Compound; Symmetry; Functional; Result
BiAgLa2; P4/mmm; r2SCAN+rVV10; "plasma frequency ωp 3.33 eV; rms electron group velocity at EF 4.56 ×10⁵ m/s; figure of merit ρ0λ 21.6 ×10⁻¹⁶ Ω m²; lowest Drude plasma frequency 3.16 eV; maximum Drude plasma frequency 3.66 eV; electrical resistivity times electron mean free path (ρ·λ) for transport along the best axis 17.7 ×10⁻¹⁶ Ω m²"
InNi6Sc12; Im-3; r2SCAN; "plasma frequency ωp 1.65 eV; rms electron group velocity at EF 1.55 ×10⁵ m/s; figure of merit ρ0λ 31.2 ×10⁻¹⁶ Ω m²; spin polarisation of the current -4 %"
Li2Rh; P6/mmm; r2SCAN; "plasma frequency ωp 6.15 eV; rms electron group velocity at EF 8.39 ×10⁵ m/s; figure of merit ρ0λ 11.9 ×10⁻¹⁶ Ω m²; lowest Drude plasma frequency 2.51 eV; maximum Drude plasma frequency 10.05 eV; electrical resistivity times electron mean free path (ρ·λ) for transport along the best axis 4.52 ×10⁻¹⁶ Ω m²"
Al4CuLaGe2; R-3m; r2SCAN; "plasma frequency ωp 3.33 eV; rms electron group velocity at EF 6.83 ×10⁵ m/s; figure of merit ρ0λ 31.0 ×10⁻¹⁶ Ω m²; lowest Drude plasma frequency 2.06 eV; maximum Drude plasma frequency 3.81 eV; electrical resistivity times electron mean free path (ρ·λ) for transport along the best axis 23.8 ×10⁻¹⁶ Ω m²"
Al3Zn2Sc3; Cmcm; r2SCAN; "plasma frequency ωp 2.72 eV; rms electron group velocity at EF 3.24 ×10⁵ m/s; figure of merit ρ0λ 23.1 ×10⁻¹⁶ Ω m²; lowest Drude plasma frequency 2.59 eV; maximum Drude plasma frequency 2.80 eV; electrical resistivity times electron mean free path (ρ·λ) for transport along the best axis 22.1 ×10⁻¹⁶ Ω m²"
LaRu2; P63/mmc; r2SCAN; "plasma frequency ωp 3.62 eV; rms electron group velocity at EF 3.26 ×10⁵ m/s; figure of merit ρ0λ 13.7 ×10⁻¹⁶ Ω m²; lowest Drude plasma frequency 3.49 eV; maximum Drude plasma frequency 3.68 eV; electrical resistivity times electron mean free path (ρ·λ) for transport along the best axis 12.6 ×10⁻¹⁶ Ω m²"
RhHfSi2; Cmcm; r2SCAN; "plasma frequency ωp 4.16 eV; rms electron group velocity at EF 4.81 ×10⁵ m/s; figure of merit ρ0λ 14.6 ×10⁻¹⁶ Ω m²; lowest Drude plasma frequency 2.84 eV; maximum Drude plasma frequency 5.05 eV; electrical resistivity times electron mean free path (ρ·λ) for transport along the best axis 10.6 ×10⁻¹⁶ Ω m²"
Y8AsP4S3; R-3m; r2SCAN; "plasma frequency ωp 4.58 eV; rms electron group velocity at EF 8.38 ×10⁵ m/s; figure of merit ρ0λ 19.9 ×10⁻¹⁶ Ω m²; lowest Drude plasma frequency 4.48 eV; maximum Drude plasma frequency 4.63 eV; electrical resistivity times electron mean free path (ρ·λ) for transport along the best axis 19.6 ×10⁻¹⁶ Ω m²"
TiO; Cm; r2SCAN+U; "plasma frequency ωp 1.88 eV; rms electron group velocity at EF 3.82 ×10⁵ m/s; figure of merit ρ0λ 54.9 ×10⁻¹⁶ Ω m²; lowest Drude plasma frequency 0.69 eV; maximum Drude plasma frequency 2.93 eV; electrical resistivity times electron mean free path (ρ·λ) for transport along the best axis 23.4 ×10⁻¹⁶ Ω m²"
AgSe6I2; P-1; r2SCAN+rVV10; "plasma frequency ωp 1.66 eV; rms electron group velocity at EF 2.38 ×10⁵ m/s; figure of merit ρ0λ 46.3 ×10⁻¹⁶ Ω m²; lowest Drude plasma frequency 0.70 eV; maximum Drude plasma frequency 2.42 eV; electrical resistivity times electron mean free path (ρ·λ) for transport along the best axis 24.1 ×10⁻¹⁶ Ω m²"
Pt2BaO4; I4_1/a; r2SCAN; "plasma frequency ωp 1.85 eV; rms electron group velocity at EF 2.07 ×10⁵ m/s; figure of merit ρ0λ 31.5 ×10⁻¹⁶ Ω m²; lowest Drude plasma frequency 1.73 eV; maximum Drude plasma frequency 2.07 eV; electrical resistivity times electron mean free path (ρ·λ) for transport along the best axis 26.7 ×10⁻¹⁶ Ω m²"
YAl6; P4/nbm; r2SCAN; "plasma frequency ωp 4.53 eV; rms electron group velocity at EF 9.03 ×10⁵ m/s; figure of merit ρ0λ 23.4 ×10⁻¹⁶ Ω m²; lowest Drude plasma frequency 3.11 eV; maximum Drude plasma frequency 5.09 eV; electrical resistivity times electron mean free path (ρ·λ) for transport along the best axis 19.4 ×10⁻¹⁶ Ω m²"
Al3Ni4Ge; R3; r2SCAN; "plasma frequency ωp 4.09 eV; rms electron group velocity at EF 5.69 ×10⁵ m/s; figure of merit ρ0λ 17.3 ×10⁻¹⁶ Ω m²; lowest Drude plasma frequency 4.02 eV; maximum Drude plasma frequency 4.23 eV; electrical resistivity times electron mean free path (ρ·λ) for transport along the best axis 16.0 ×10⁻¹⁶ Ω m²"
Y2Mg3Pd2; C2/m; r2SCAN; "plasma frequency ωp 4.04 eV; rms electron group velocity at EF 5.36 ×10⁵ m/s; figure of merit ρ0λ 17.1 ×10⁻¹⁶ Ω m²; lowest Drude plasma frequency 3.31 eV; maximum Drude plasma frequency 4.56 eV; electrical resistivity times electron mean free path (ρ·λ) for transport along the best axis 13.7 ×10⁻¹⁶ Ω m²"
SnAgBaTe3; P2_1/m; r2SCAN+rVV10; "plasma frequency ωp 1.38 eV; rms electron group velocity at EF 2.47 ×10⁵ m/s; figure of merit ρ0λ 68.4 ×10⁻¹⁶ Ω m²; lowest Drude plasma frequency 1.10 eV; maximum Drude plasma frequency 1.55 eV; electrical resistivity times electron mean free path (ρ·λ) for transport along the best axis 53.3 ×10⁻¹⁶ Ω m²"
Ir5RuFe4; P4/mmm; r2SCAN; "plasma frequency ωp 4.15 eV; rms electron group velocity at EF 3.83 ×10⁵ m/s; figure of merit ρ0λ 11.9 ×10⁻¹⁶ Ω m²; lowest Drude plasma frequency 2.75 eV; maximum Drude plasma frequency 4.69 eV; electrical resistivity times electron mean free path (ρ·λ) for transport along the best axis 9.56 ×10⁻¹⁶ Ω m²"
Co2Zr2Ge; C2/c; r2SCAN; "plasma frequency ωp 2.23 eV; rms electron group velocity at EF 1.97 ×10⁵ m/s; figure of merit ρ0λ 21.2 ×10⁻¹⁶ Ω m²; lowest Drude plasma frequency 1.97 eV; maximum Drude plasma frequency 2.59 eV; electrical resistivity times electron mean free path (ρ·λ) for transport along the best axis 16.9 ×10⁻¹⁶ Ω m²"
A-site-ordered perovskite Mn4Cu3YO12; -; r2SCAN+U; "plasma frequency ωp 2.02 eV; rms electron group velocity at EF 3.29 ×10⁵ m/s; figure of merit ρ0λ 42.0 ×10⁻¹⁶ Ω m²; spin polarisation of the current 100 %"
SnScBa2O6; Fm-3m; r2SCAN; "plasma frequency ωp 1.64 eV; rms electron group velocity at EF 1.56 ×10⁵ m/s; figure of merit ρ0λ 31.8 ×10⁻¹⁶ Ω m²; spin polarisation of the current -100 %"
Mo2LaGe2C; P4/mmm; r2SCAN; "plasma frequency ωp 3.53 eV; rms electron group velocity at EF 4.24 ×10⁵ m/s; figure of merit ρ0λ 18.2 ×10⁻¹⁶ Ω m²; lowest Drude plasma frequency 3.02 eV; maximum Drude plasma frequency 3.75 eV; electrical resistivity times electron mean free path (ρ·λ) for transport along the best axis 16.6 ×10⁻¹⁶ Ω m²"
Ga3Co2Zr; P6/mmm; r2SCAN; "plasma frequency ωp 1.97 eV; rms electron group velocity at EF 2.56 ×10⁵ m/s; figure of merit ρ0λ 36.4 ×10⁻¹⁶ Ω m²; lowest Drude plasma frequency 1.64 eV; maximum Drude plasma frequency 2.51 eV; electrical resistivity times electron mean free path (ρ·λ) for transport along the best axis 26.7 ×10⁻¹⁶ Ω m²"
LaYAuSi3; Fmmm; r2SCAN; "plasma frequency ωp 2.79 eV; rms electron group velocity at EF 4.30 ×10⁵ m/s; figure of merit ρ0λ 29.1 ×10⁻¹⁶ Ω m²; lowest Drude plasma frequency 2.47 eV; maximum Drude plasma frequency 3.03 eV; electrical resistivity times electron mean free path (ρ·λ) for transport along the best axis 24.3 ×10⁻¹⁶ Ω m²"
NiTiP2; Pnma; r2SCAN; "plasma frequency ωp 3.17 eV; rms electron group velocity at EF 3.47 ×10⁵ m/s; figure of merit ρ0λ 18.1 ×10⁻¹⁶ Ω m²; lowest Drude plasma frequency 2.72 eV; maximum Drude plasma frequency 3.83 eV; electrical resistivity times electron mean free path (ρ·λ) for transport along the best axis 13.1 ×10⁻¹⁶ Ω m²"
Bi2Au2Sr; I4/mmm; r2SCAN+rVV10; "plasma frequency ωp 5.67 eV; rms electron group velocity at EF 10.6 ×10⁵ m/s; figure of merit ρ0λ 17.1 ×10⁻¹⁶ Ω m²; lowest Drude plasma frequency 1.93 eV; maximum Drude plasma frequency 6.80 eV; electrical resistivity times electron mean free path (ρ·λ) for transport along the best axis 12.0 ×10⁻¹⁶ Ω m²"
In2FeTeO8; Cmmm; r2SCAN+U; "plasma frequency ωp 0.99 eV; rms electron group velocity at EF 2.06 ×10⁵ m/s; figure of merit ρ0λ 135 ×10⁻¹⁶ Ω m²; lowest Drude plasma frequency 0.34 eV; maximum Drude plasma frequency 1.56 eV; electrical resistivity times electron mean free path (ρ·λ) for transport along the best axis 69.6 ×10⁻¹⁶ Ω m²"
Ni5SrP3; Cmcm; r2SCAN; "plasma frequency ωp 2.63 eV; rms electron group velocity at EF 2.75 ×10⁵ m/s; figure of merit ρ0λ 21.4 ×10⁻¹⁶ Ω m²; lowest Drude plasma frequency 2.15 eV; maximum Drude plasma frequency 3.21 eV; electrical resistivity times electron mean free path (ρ·λ) for transport along the best axis 15.4 ×10⁻¹⁶ Ω m²"
W2NbTa6; C2/m; r2SCAN; "plasma frequency ωp 5.85 eV; rms electron group velocity at EF 4.81 ×10⁵ m/s; figure of merit ρ0λ 7.33 ×10⁻¹⁶ Ω m²; lowest Drude plasma frequency 4.75 eV; maximum Drude plasma frequency 7.29 eV; electrical resistivity times electron mean free path (ρ·λ) for transport along the best axis 4.70 ×10⁻¹⁶ Ω m²"
Ba3Fe2RuO9; P63mc; r2SCAN+U; "plasma frequency ωp 0.32 eV; rms electron group velocity at EF 0.45 ×10⁵ m/s; figure of merit ρ0λ 220 ×10⁻¹⁶ Ω m²; lowest Drude plasma frequency 0.12 eV; maximum Drude plasma frequency 0.39 eV; electrical resistivity times electron mean free path (ρ·λ) for transport along the best axis 157 ×10⁻¹⁶ Ω m²"
Fe4VSc; F-43m; r2SCAN; "plasma frequency ωp 3.81 eV; rms electron group velocity at EF 3.28 ×10⁵ m/s; figure of merit ρ0λ 12.5 ×10⁻¹⁶ Ω m²; spin polarisation of the current 28 %"
Sc3Au2In3; P-62m; r2SCAN; "plasma frequency ωp 4.03 eV; rms electron group velocity at EF 5.25 ×10⁵ m/s; figure of merit ρ0λ 16.6 ×10⁻¹⁶ Ω m²; lowest Drude plasma frequency 2.97 eV; maximum Drude plasma frequency 5.57 eV; electrical resistivity times electron mean free path (ρ·λ) for transport along the best axis 9.87 ×10⁻¹⁶ Ω m²"
Sc4AsSe2; Cmcm; r2SCAN; "plasma frequency ωp 2.06 eV; rms electron group velocity at EF 2.27 ×10⁵ m/s; figure of merit ρ0λ 28.3 ×10⁻¹⁶ Ω m²; lowest Drude plasma frequency 1.84 eV; maximum Drude plasma frequency 2.24 eV; electrical resistivity times electron mean free path (ρ·λ) for transport along the best axis 24.9 ×10⁻¹⁶ Ω m²"
CuCeLaS4; P2_1/m; r2SCAN; "plasma frequency ωp 2.65 eV; rms electron group velocity at EF 3.91 ×10⁵ m/s; figure of merit ρ0λ 46.0 ×10⁻¹⁶ Ω m²; lowest Drude plasma frequency 0.12 eV; maximum Drude plasma frequency 4.59 eV; electrical resistivity times electron mean free path (ρ·λ) for transport along the best axis 15.5 ×10⁻¹⁶ Ω m²"